interstitial H in amorphous In-Hf-Zn oxide (In:Hf:Zn = 3:1:2) (mean over sites) was studied in HSE06 (relaxed in HSE06) + transition-state theory with r²SCAN prefactors (remark: a learned potential made the glass; not checked against measurements; in r2SCAN it would probably ionise first at some sites), where its log10 of the hop rate (s⁻¹) for the lowest-barrier H jump between metal atoms, charge state -1, 100 °C equals 0.4, its log10 of the hop rate (s⁻¹) for the lowest-barrier H jump between metal atoms, charge state -1, 250 °C equals 4.0 and its log10 of the hop rate (s⁻¹) for the lowest-barrier H jump between metal atoms, charge state -1, 400 °C equals 6.0.

Within rev-vdW-DF2, the reaction CH3CH(CH3)OH* → CH3C(CH3)OH* + H* on Mo(110) precovered with 5.3 I per nm² (1.12 nm² cell) (remark: this method missed its lab check on clean surfaces' barriers; the layer rearranges into a higher form than its reference, and a lower one may exist) is found to have an energy barrier for the surface reaction from the adsorbed initial state of 1.68 eV, an ETS relative to the gas-phase reactant of 0.95 eV and a ΔETS relative to the clean surface (gas-phase reference for both) of 1.10 eV.

Within RPBE-D3//r²SCAN+rVV10, adsorption of SiHCl3 on fluorinated anatase TiO2(101) bearing 5.2 terminal and 5.2 bridging F per nm² (molecular adsorbate, areal density 0.86 nm⁻²) (remark: not checked against measurements) is found to have an adsorption energy, negative when adsorption is favourable of -0.33 eV.

the reaction Ni(iPr-amd)2* → Ni(iPr-amd)* + iPr-amd* on Al/Ni-terminated NiAl(110) precovered with 12.2 Al per nm² (1.64 nm² cell, iPr-amd: N,N'-diisopropylacetamidinate) was studied in rev-vdW-DF2 (remark: the saddle has no imaginary mode on a rigid slab; the surface itself rearranges), where its d(Ni–N) at the transition state for the bond being cleaved equals 3.34 angstrom, its total net Bader charge of the adsorbed species in the TS geometry equals -3.07 e and its zero-point vibrational energy correction to the forward reaction barrier equals -0.01 eV.

V_N–Cd_Ga in hexagonal GaN (charge +1, spin 1/2, about Cs symmetry, nucleus: N with 4 Ga at 1.90 to 1.97 Å, 3.65 Å from the atom with the most spin, mean of 2 alike) was studied in DFT-HSE06 (remark: this charge is never the stable one), where its isotropic hyperfine parameter A_iso of ¹⁴N equals 4.38 MHz, its dipolar hyperfine coupling T of ¹⁴N (A∥ = A_iso + 2T) equals 1.61 MHz, its e²Qq/h (¹⁴N) equals 0.70 MHz, its quadrupole asymmetry parameter equals 0.42, its net spin within the atom's Voronoi cell equals 0.030 electrons and its s-orbital spin population in the atom's PAW sphere equals 0.002 electrons.

An O atom (bonded to 2 In and 2 Ga; 3.26 Å from the defect) at an O vacancy holding one H (charge -1; as H on metal; the missing O was bonded to 1 In and 3 Zn; nearest metals Zn at 2.0 Å, Zn at 2.2 Å, In at 2.2 Å, Zn at 2.4 Å and Zn at 3.2 Å) in amorphous In-Ga-Zn oxide (In:Ga:Zn = 2:1:3) was studied in DFT-r2SCAN (remark: not checked against measurements; a learned potential made the glass; it may ionize in a larger cell; metals trap two of the electrons, and in HSE06 such forms are almost never as stable as charge +1; without the cell's charged background, about 0.2 eV higher per unit of positive charge; with the core hole its sign may differ), where its initial-state O 1s core-level binding energy shift relative to the O average in the defect-free film equals 0.87 eV and its O 1s binding energy shift in the initial-state approximation, relative to the same atom without the defect equals 0.21 eV.

The band of the N-H stretch of hydrogen-bonded NH bonded to two Si (2 modes per cell) on amorphous Si3N4 with 4.3 F and 4.3 NH per nm² (simulation cell of 1.2 nm²) was studied in DFT-PBEsol (remark: such values missed their lab check in r2SCAN+rVV10; one small patch, and a learned potential made the glass), where its intensity-weighted band centre (harmonic) equals 3432 1/cm.

Within DFT-PBEsol, site-exchange disorder in rhodium silicide RhSi [#62] (S_LRO = 0.50, versus 1 for the ordered crystal and 0 for random site occupancy) (remark: the lattice partly rebuilt itself on relaxing; a cell changed shape, which a film might not allow; not fully relaxed) is found to have a typical Rh–Rh nearest-neighbor distance of 2.77 angstrom, a typical interatomic distance from rhodium to the closest silicon atom of 2.34 angstrom and a typical Si–Si nearest-neighbor distance of 2.57 angstrom.

An O atom (neighbours In at 2.10 Å (which has 5 O), In at 2.20 Å (5 O), In at 2.22 Å (6 O), In at 2.23 Å (6 O)) in amorphous In2O3 (defect-free, quenched sample 7, 1 eV broadening, energy scale calibrated to ZnO's measured peak) was studied in r²SCAN with half a core hole (remark: not checked against measurements; a learned potential made the glass), where its O K-edge XAS peak cross-section (1st of 3 peaks) equals 0.84 Mb, its cross section at the 2nd of 3 maxima in the O K-edge NEXAFS equals 1.25 Mb and its O K-edge XANES peak cross-section (peak 3 of 3) equals 0.63 Mb.

The reaction Zn-O + NH3 → Zn-NH2 + H-O of one molecule with one Zn-O bond in non-crystalline InGaZnO4 (in the reacted configuration of a chosen 1.97 Å Zn–O bond whose attacked Zn is bonded to 5 O and whose leaving O is bonded to 1 Zn and 3 In at 92°, 115° and 139° to it) was studied in r²SCAN+rVV10 (remark: a learned potential made the glass; other bonds change too; the attacked bond doesn't fully break), where its Bader charge on the attacked Zn atom equals 1.25 e, its AIM charge on the departing oxygen atom equals -1.32 e, its partial charge (Bader) on the molecule's N equals -1.35 e and its Bader charge on the transferred H atom equals 0.64 e.

wurtzite GaN with Sr on 16.7% of the cation sites and Ge on 16.7% of the cation sites (stress-free, one quasi-random Ga32Sr8Ge8N48 cell, uniform polarization reversal through the layered hexagonal structure) was studied in DFT (LDA) (remark: not checked against measurements), where its ferroelectric switching barrier equals 421.0 meV per formula unit, its E_reversed − E_initial (dopants fixed in place) equals -6.2 meV per formula unit and its spontaneous polarization Ps (half the switched charge along c) equals 125.1 μC cm⁻².

A C atom (bonded to H and 2 O) of intact adsorbed HCOOH on clean In0.5Ga0.5As(110) surface (0.69 nm⁻² coverage) was studied in r²SCAN on r²SCAN+rVV10 geometries (remark: the alloy is an ordered stand-in), where its C Bader charge (ground state) equals 1.63 e.

Within DFT-HSE06, N_O-H complex near the a-Al2O3/a-InGaZn4O7 interface (0.3 Å deep in a-Al2O3, measured from interface 1) (remark: one site in one model) is found to have a net spin polarization N↑ − N↓ in charge state +3 of 1 μB and a largest atomic Hirshfeld spin population, on N, charge state +3 of 0.64 μB.

Within rev-vdW-DF2, the band of the antisymmetric Hf-Cl stretch of Cl bonded to Hf (one mode per cell) at the reacting site after the step Hf-O-H* + HfCl4 → Hf-O-HfCl3* + HCl (earlier: HfCl4 binds at O-H and loses Cl as HCl, then H2O replaces the grafted group's Cl with OH, releasing HCl (three times)) on α-cristobalite SiO2(101) surface with 4.9 single silanol groups per nm² (simulation cell of 1.6 nm²) (remark: the product may have lower forms) is found to have an average length of the stretching bonds of 2.411 angstrom.

an O vacancy with 2 N in place of 2 O beside it near the interface of monoclinic HfO2(001) on amorphous SiO2 (distance to interface 1 = 0.2 Å, in m-HfO2) was studied in DFT-r2SCAN (remark: one site in one model; shallow levels aren't counted; involves a charge at which two N have bonded as N2 or its anion; the defect moves or rebonds away from this site; includes a wider rearrangement of the stack; its depth differs with its charge), where its thermodynamically stable charge state at EF = E_VBM of monoclinic HfO2 equals 6 e and its stable charge with the Fermi level at the CBM of monoclinic HfO2 equals -2 e.

Within r²SCAN+rVV10, ZrCl4 adsorbed on zinc-blende ZnS(110), with one H2S for each top Zn, a third of them split into SH and H (molecular adsorbate, areal density 0.82 nm⁻²) (remark: at best metastable, as a reacted form is lower in r2SCAN+rVV10) is found to have a q_ads (Bader, net) of -0.08 e and an adsorption-induced vacuum level shift of 0.71 eV.

the reaction Co(iPr-amd)2* → Co(iPr-amd)* + iPr-amd* on Co/Si-terminated CoSi(100) precovered with 1.9 N(CH3)2 per nm² (1.56 nm² cell, iPr-amd: N,N'-diisopropylacetamidinate) was studied in RPBE//rev-vdW-DF2 (remark: the barrier may be far too high, as the path may not begin at the reactant's lowest pose; the surface itself rearranges; the layer rearranges into a higher form than its reference, and a lower one may exist; the clean surface was searched harder than the layer; only an estimate, as no saddle converged; may be bound too weakly, as this method favours another spin; the clean surface's value is doubtful; it binds differently on the clean surface), where its ΔETS relative to the clean surface (gas-phase reference for both) equals 5.02 eV.

Within DFT-HSE06, Tc_Sn in rutile SnO2 (charge +1, spin 1, about C2h symmetry, nucleus: Tc with 6 O at 1.94 to 1.99 Å, part of the defect and with the most spin) (remark: transition-metal guests' couplings missed their lab check; the orbital term is left out, and may be large) is found to have a ⁹⁹Tc Fermi-contact hyperfine constant of -305 MHz and a ⁹⁹Tc dipolar hyperfine constant b (A∥ = a + 2b) of 60.4 MHz.

Within binary-encounter-Bethe (BEB) theory on G0W0 levels//ωB97X-D3(BJ), gaseous Bi(SH)3 (name: tris(sulfanyl)bismuth) (remark: this method missed its lab check) is found to have a maximum of the total ionization cross section σ_ion(E) for electron collisions of 18.4 Å².

A free-standing 0.63 nm diameter [110] nanowire of Ru2Al3 [I4/mmm] (10 atoms per repeat, as Al6Ru4, 300 K, current along the wire) was studied in PBEsol on rescaled r²SCAN geometries (remark: not checked against measurements), where its G_ball equals 4.79 G₀, its area-normalized ballistic conductance equals 1.20 ×10¹⁵ S/m², its ballistic conductance per area normalized to the bulk value equals 2.31, its electrical conductivity normalized to the bulk value for the same constant relaxation time equals 1.59 and its majority-spin fraction of the ballistic conductance equals 46 %.

a 5-atom Mg cluster on H-terminated Ru(0001), H in fcc sites at full monolayer coverage (without surface reaction) was studied in DFT-PBEsol (remark: the same calculation in r2SCAN+rVV10 missed its lab check), where its energy of the heaped or upright form relative to the flat-lying form equals 0.72 eV.

H_i–Cl_Se in 2H-WSe2 (2H phase, experimental lattice parameters, 0 charge state, Cs symmetry) was studied in DFT-HSE06, where its bond length r(H–W) in the defect centre equals 1.614 angstrom and its bond length r(Cl–H) in the defect centre equals 1.916 angstrom.

Within DFT-r2SCAN, H diffusion along the Σ3(112)[1-10] symmetric tilt GB in bcc Nb (remark: this method missed its lab check) is found to have an interstitial H migration energy along [1-10] of 0.16 eV and an interstitial H migration energy along [11-1] of 0.18 eV.

Within HISS, N_O in monoclinic ZrO2 [#14] (on O bonded to 3 Zr at 2.09 Å on average, magnetization 0 μB per cell at charge +1 and 1 μB per cell at charge 0) (remark: one charge is never the lowest (negative U); a lower electronic state was found; one vibration describes it poorly; the carrier changes its orbital on the way; from an extrapolated curve; such barriers missed their lab check, and real ones can be far lower) is found to have a classical thermal barrier for electron capture from the 1D configuration-coordinate model, starting charge state +1 of 0.10 eV and a ΔEb for e⁻ capture (Marcus), initial charge state +1 of 0.00 eV.

Within PBEsol on r²SCAN geometries, gallium interstitial migration in hafnium carbide HfC [#225] (remark: not checked against measurements) is found to have an Em (3D) of 1.92 eV and a dissolution energy of Ga at the rate-limiting saddle point (reference: bulk gallium) of 8.90 eV.

A Ga atom (bonded to 4 O; to 5 O without the defect; 3.85 Å from the defect) at interstitial H (charge -1; as H on metal; nearest metals Ga at 1.5 Å, Zn at 2.0 Å, Ga at 3.0 Å, Ga at 3.3 Å and Ga at 3.3 Å) in amorphous gallium zinc oxide with an atomic Ga:Zn ratio of 5:1 was studied in DFT-r2SCAN (remark: such values missed their lab check; a learned potential made the glass; usually not the lowest form at this charge; includes a lasting rearrangement of the glass), where its ⁷¹Ga quadrupolar coupling constant C_Q equals 28.7 MHz and its η (EFG) equals 0.23.

A Zn atom (bonded to 3 O; to 4 O without the defect; 3.24 Å from the defect) at interstitial H (charge -1; as H on metal; nearest metals Zn at 1.6 Å, Ga at 1.7 Å, Ga at 3.1 Å, Zn at 3.2 Å and Zn at 3.4 Å) in amorphous gallium zinc oxide with an atomic Ga:Zn ratio of 1:5 was studied in DFT-r2SCAN (remark: not checked against measurements; a learned potential made the glass; usually not the lowest form at this charge; without the cell's charged background, about 0.2 eV higher per unit of positive charge; with the core hole its sign may differ), where its initial-state Zn 1s core-level binding energy shift relative to the Zn average in the defect-free film equals 0.70 eV and its Zn 1s binding energy shift in the initial-state approximation, relative to the same atom without the defect equals 0.40 eV.

Within DFT-r2SCAN, P substituting for Si at the coincidence interface of B20 CoSi(001) with Ta-terminated WC-type TaN(0001) (one solute atom per 1.54 nm², matched at 8:21 surface cells, rotated by 0°, TaN strained by -0.5% and -1.5%) (remark: not checked against measurements; an idealized interface, with no sites tried inside the TaN; r2SCAN probably overstates its magnetism; the host has moments that may be an artifact; the interface was relaxed in a higher electronic state) is found to have an impurity segregation energy at the most favourable site with respect to a substitutional lattice site in bulk CoSi (negative = exothermic) of -0.96 eV.

a free-standing wurtzite (P6_3mc) ZnO(0001) slab with 7 cation layers (2 × 2, OH⁻ and H⁺ adsorbed on the positive and negative faces respectively, 2 of each per cell, 1 Be for Zn per 36 Å² cell in the outermost cation layer on the negative side) was studied in r²SCAN+rVV10 (remark: not checked against measurements; sensitive to the arrangement of H; the k-mesh can miss a band edge), where its ionisation potential at the positive polar surface equals 4.25 eV, its ionization energy of the negative polar surface equals 4.61 eV, its electron affinity of the positive polar surface equals 2.96 eV, its Eea (negatively polarised face) equals 3.33 eV and its computed bandgap (counting any surface states) equals 1.29 eV.

an MFM capacitor at V = 0 (film: Pca21 Hf0.5Zr0.5O2 (001), both electrodes: Mo (110)) (N = 8 cation planes, ordered alloy, bcc Mo strained to the film, abrupt monodomain model, polarization counted from cubic fluorite, pointing away from the bottom interface, one added H between cation planes 5 and 6 counted up from the bottom, one per 79 Å², neutral supercell) was studied in r²SCAN+rVV10 (remark: not checked against measurements), where its post-relaxation distance from the extra H to its nearest O equals 0.97 angstrom and its post-relaxation distance from the extra H to its nearest Hf equals 2.44 angstrom.

(0001)-oriented wurtzite-type ZnO between W-terminated WN(0001) electrodes at zero bias (8 cation planes thick, NiAs-type WN strained to fit the film, single domain) was studied in PBEsol on r²SCAN+rVV10 geometries (remark: the same calculation in r2SCAN+rVV10 missed its lab check; an interface reacted; carriers spilled into the film in r2SCAN+rVV10, so barriers and fields reflect a pinned band edge, not the interface; includes any change in the interface's bonding), where its change in electron Schottky barrier height on polarization reversal (P away from minus toward the electrode) equals 1.34 eV.

A Ti atom (in Cl3Ti; bonded to 3 Cl, and to O of the surface) of the adsorbed product of the step O-H* + TiCl4 → O-TiCl3* + HCl on Si0.5Ge0.5(100) with Si–OH and Ge–H on every dimer, alternating sides along the dimer row (0.82 nm⁻² coverage) was studied in r²SCAN ΔSCF on r²SCAN+rVV10 geometries (remark: not checked against measurements; one random arrangement of the alloy; the product may have lower forms; less sure for a transition metal in a compound), where its Ti 2p3/2 initial-state shift vs. Ti bound to 4 Cl in TiCl4(g) equals -0.80 eV.